DFT results

According to r²SCAN, PrB2O4Cl in P-1 (remark: 4f levels left out) has an E_above_hull of 0.0 meV atom⁻¹ and a density ρ of 4.10 g/cm^3. According to r²SCAN, Al2ZnSe3S in P1, No. 1 has an E_above_hull of 6 meV atom⁻¹, a cohesive energy of 3.78 eV per atom and a density ρ of 3.94 g/cm^3.